antipolar orthorhombic (Pbca) ZrO2 with Al on 6.25% of the cation sites and compensating vacancies on 1.56% of the O sites, clamped to the polar phase's (111) plane at +1% biaxial strain, in its own lowest orientation, one quasi-random Zr30Al2O63 cell by r²SCAN+rVV10 => cell volume divided by the number of cation sites 33.91 Å³, average in-plane normal stress, (σ_1 + σ_2)/2, tension positive 5.4 GPa
Ru (0001), bare, reaction toluidine → C7H8N* + H* (by C-H scission; toluidine = p-toluidine), supercell area 1.01 nm², p_gas = 10 Pa by transition-state theory on optB88-vdW//r²SCAN+rVV10 (remark: r2SCAN+rVV10 missed its lab check on sticking probabilities; assumes that the H is carried off) => lg(r_net / s⁻¹) per site, competing pathways excluded, T = 150 °C 4.1, lg(r_net / s⁻¹) per site, competing pathways excluded, T = 250 °C 4.3, lg(r_net / s⁻¹) per site, competing pathways excluded, T = 350 °C 4.3, lg(r_net / s⁻¹) per site, competing pathways excluded, T = 450 °C 4.3
Ca1 Li1 Si2 in Pnma, r²SCAN geometry, b < a < c setting by r²SCAN => areal ballistic conductance for transport normal to the (111) plane 0.349 ×10¹⁵ S/m²
molecular N2 at an interstitial site in a-InGaZnO4 generated with a cooling rate of 270 K/ps, void-adjacent site where it sits as molecular N2 in charge state 0, neither N bonded to a metal, E_F at the CBM, relative to N2 gas by HSE (remark: a learned potential made the glass; not checked against measurements; without dispersion; one site in one model) => formation energy of the defect in the 0 charge state 1.13 eV
aqueous conversion of [TeO2(OH)]⁻ (trigonal pyramidal, singlet) to [Te(OH)5]⁻ (square pyramidal, singlet), balancing H2O in the liquid state by ωB97M-V/SMD//B3LYP-D4 with no outer waters (remark: not checked against measurements) => standard ΔG at 25 °C 41.3 kJ mol⁻¹
H–Cd pair (neutral atoms, isolated), lowest electronic state found, classical scattering, repulsive part of the potential, H projectile on a stationary Cd target, lab-frame energy by scalar-relativistic r²SCAN (remark: not checked against measurements) => stopping cross section due to elastic nuclear collisions at 101 eV 1.91 eV Å², stopping cross section due to elastic nuclear collisions at 303 eV 2.79 eV Å², stopping cross section due to elastic nuclear collisions at 1009 eV 3.42 eV Å², stopping cross section due to elastic nuclear collisions at 3027 eV 3.27 eV Å²
Rh(EtCp)(cod) adsorbed on Rh(211), cod: 1,5-cyclooctadiene by rev-vdW-DF2 (remark: some starts fell apart, so it may be short-lived) => shortest adsorbate-surface Rh-Rh bond length 2.70 Å, minimum adsorbate–surface C–Rh distance 2.04 Å, largest C-C bond length inside the adsorbate 1.54 Å, longest rhodium-carbon bond length in the adsorbate 2.23 Å
In2O3 with an amorphous structure, O atom (bonded to 4 In; 3.28 Å from the defect) at interstitial H (charge -1; as a hydroxyl; nearest metals In at 2.5 Å, In at 2.5 Å, In at 2.6 Å, In at 2.8 Å and In at 2.8 Å) by r²SCAN (remark: such values missed their lab check; a learned potential made the glass; it may ionize in a larger cell; metals trap two of the electrons, and in HSE06 such forms are almost never as stable as charge +1; includes a lasting rearrangement of the glass) => nuclear quadrupole coupling constant C_Q of ¹⁷O -2.22 MHz, EFG asymmetry parameter η 0.57
non-crystalline In-Ga oxide of metal composition In:Ga = 1:1, Ga atom (with a share of the trapped electrons; neighbours O at 1.88, 1.88 and 1.88 Å; nearest metal In at 2.97 Å; 1.67 Å from the defect) at an O vacancy (charge 0; the missing O was bonded to 2 In and 1 Ga; nearest metals Ga at 1.7 Å, In at 1.9 Å, In at 2.0 Å, Ga at 3.7 Å and In at 3.7 Å) by HSE06 on r²SCAN geometries (remark: such values missed their lab check; a learned potential made the glass; the structure isn't a minimum in HSE06) => gallium-71 quadrupolar coupling C_Q 13.0 MHz, EFG asymmetry parameter η 0.54
Te–Re pair (neutral atoms, isolated), lowest potential curve found, separated-atom asymptote set to zero by scalar-relativistic r²SCAN (remark: not checked against measurements) => energy relative to the separated atoms at R = 0.4 Å 8436.7 eV, energy relative to the separated atoms at R = 0.45 Å 5842.9 eV, energy relative to the separated atoms at R = 0.5 Å 4182.1 eV, energy relative to the separated atoms at R = 0.6 Å 2300.0 eV, energy relative to the separated atoms at R = 0.7 Å 1319.5 eV, energy relative to the separated atoms at R = 0.8 Å 780.6 eV
the reaction SiN* → N* + Si* on Al/Ir-terminated IrAl(110) by rev-vdW-DF2 (remark: this method missed its lab check) => E_a from the adsorbed reactant 0.72 eV
t-hafnium oxide, tantalum-for-hafnium substitution (TaHf) by HSE (remark: this charge state isn't settled) => nearest-neighbour distance d_NN of Ta (neighbour: O), charge -3 2.09 Å, magnitude of the Ta displacement from its lattice site for defect charge -3 0.50 Å
a free-standing (011) film of 16 cation layers cut from polar orthorhombic (Pca21) ZrO2, polar axis c, bare, faces named by its polarization as cut by r²SCAN+rVV10 (remark: not checked against measurements; the film left that phase as it relaxed, and what it became depends on the search) => mean cation–O bond length for 3-coordinate O on the positively polarized surface 2.16 Å, mean Bader charge of 3-coordinate oxygen at the positively polarised face -1.32 e
α-beryllium oxide, interstitial fluorine (F_{i}) diffusion, path: the lowest for long-range travel within one plane, charge -1 by HSE (remark: a rival form or path lies close; not checked against measurements) => lowest principal component of the activation elastic dipole tensor, transition state minus the orientation average of the ground state (positive if the crystal expands) -3.6 eV, middle principal value of the elastic dipole difference between the transition state and the orientational average of the ground state, positive for expansion -2.1 eV, max. principal value of the migration dipole tensor, transition state minus orientational average of the ground state (> 0 for expansion) 13.2 eV
aqueous cleavage of the Si-N bond of Si(SiH3)(NH2)2-NHSiH3 (a cluster model of silicon-rich nitride) by water, +3 explicit H2O, pure H2O, associative by LC-ωPBE-D3(BJ)/SMD//B3LYP-D4 (remark: this method missed its lab check) => TS4 Gibbs energy ΔG referenced to the separate reactants at 25 °C (Si–N bond rupture) 14.4 kJ mol⁻¹, Gibbs free energy of the product complex relative to the separated reactants at 25 °C -33.4 kJ mol⁻¹
one Nb atom on free-standing monolayer 1T-PtSe2 with one Se vacancy in the upper face by RPBE on r²SCAN+rVV10 geometries (remark: not checked against measurements; from below, a trap on the path costs more to leave; assumes that the spin changes freely) => permeation barrier through the sheet from the upper side, relative to the adsorption site where the atom lands 2.66 eV, through-sheet diffusion barrier from below, starting at the landing site 0.07 eV
one N atom replacing one O atom in amorphous In-Ga-Zn oxide (In:Ga:Zn atomic ratio 10:1:1), O site originally coordinated by three In atoms at 2.07, 2.10 and 2.16 Å by HSE (remark: a learned potential made the glass; not checked against measurements, and a related check on crystals missed; one site in one model) => transition level (+/−) above E_v 1.94 eV
non-crystalline In-Ga oxide of metal composition In:Ga = 1:2, O atom (bonded to 2 In and 2 Ga; 2.75 Å from the defect) at interstitial H (charge -1; as H on metal; nearest metals Ga at 1.5 Å, Ga at 2.2 Å, Ga at 2.8 Å, Ga at 3.1 Å and Ga at 3.7 Å) by r²SCAN (remark: such values missed their lab check; a learned potential made the glass; usually not the lowest form at this charge; includes a lasting rearrangement of the glass) => nuclear quadrupole coupling constant C_Q of ¹⁷O 2.87 MHz, EFG asymmetry parameter η 0.80
non-crystalline In-Zn oxide of metal composition In:Zn = 1:3, O atom (bonded to 4 In; 3.60 Å from the defect) at interstitial H (charge -1; as a hydroxyl; nearest metals Zn at 2.6 Å, In at 2.7 Å, In at 2.8 Å, Zn at 2.9 Å and Zn at 2.9 Å) by r²SCAN (remark: such values missed their lab check; a learned potential made the glass; it may ionize in a larger cell; metals trap two of the electrons, and in HSE06 such forms are almost never as stable as charge +1; the sign means little, as η is near 1) => nuclear quadrupole coupling constant C_Q of ¹⁷O 3.00 MHz, EFG asymmetry parameter η 0.99
amorphous mixed oxide of indium, gallium and zinc in the atomic proportions 1:1:4, Zn atom (bonded to 4 O; 2.49 Å from the defect) at interstitial H (charge -1; as a hydroxyl; nearest metals Zn at 2.5 Å, Zn at 2.6 Å, In at 2.7 Å, In at 2.8 Å and Zn at 2.9 Å) by LAK on r²SCAN geometries (remark: such values missed their lab check; a learned potential made the glass; it may ionize in a larger cell; metals trap two of the electrons, and in HSE06 such forms are almost never as stable as charge +1) => C_Q(⁶⁷Zn) 15.5 MHz
BN in F-43m, slip by 1/2[1-10] on (110) by HSE06 on r²SCAN geometries (remark: not checked against measurements) => γ_usf with in-plane atomic positions held fixed and relaxation along the plane normal 8646 mJ/m²
Mo substituting for one Al atom at a depth of 4.3 Å in Al/Rh-terminated RhAl(110) by rev-vdW-DF2 => perpendicular height of molybdenum measured from the outermost atoms of the clean surface -4.25 Å, distance of Mo from the ideal lattice position 0.06 Å, closest molybdenum–rhodium contact distance 2.55 Å, closest molybdenum–aluminum contact distance 2.99 Å, Bader net atomic charge Q(Mo) 0.84 e, maximal displacement magnitude among host atoms 0.10 Å
Mg–Sn pair (neutral atoms, isolated), lowest potential curve found, separated-atom asymptote set to zero by scalar-relativistic CCSD(T) (remark: not checked against measurements) => energy relative to the separated atoms at R = 0.2 Å 10717.4 eV, energy relative to the separated atoms at R = 0.25 Å 6596.9 eV, energy relative to the separated atoms at R = 0.3 Å 4373.5 eV, energy relative to the separated atoms at R = 0.35 Å 3051.0 eV, energy relative to the separated atoms at R = 0.4 Å 2167.0 eV, energy relative to the separated atoms at R = 0.45 Å 1558.5 eV
tetragonal (P42/nmc) Hf0.5Zr0.5O2 doped with 18.8 at.% Ti (cation basis), relaxed lattice parameters and positions (zero stress), one Hf13Zr13Ti6O64 SQS, no configurational averaging by r²SCAN (remark: not checked against measurements; the tetragonal cell is distorted, and is tetragonal only on average) => calculated energy band gap (counting any defect levels) 3.5 eV